DFT results

r2SCAN+rVV10 gives Ta₁₃RhO₃₄ in P1̄, triclinic a mass per unit volume of 8.86 g/cm3, a formation energy with respect to competing phases of 7 meV atom⁻¹ and an atomisation energy per atom of 7.41 eV per atom.
r²SCAN gives Nb₄Fe₂Sr₃O₁₁ in P4/mmm, tetragonal a mass per unit volume of 5.95 g/cm3, a formation energy with respect to competing phases of 104 meV atom⁻¹, an atomisation energy per atom of 6.25 eV per atom and a DOS at EF of 0.29 per eV per atom.